{"compound": "Sc5Sb4Te", "space_group": "Immm", "method": "r2SCAN+rVV10", "shear modulus G [GPa]": 44.0, "Young's modulus [GPa]": 110, "Poisson's ratio (μ)": 0.25, "mass per unit volume [g cm⁻³]": 5.55, "bulk modulus (K) [GPa]": 72.1, "A^U": 0.91}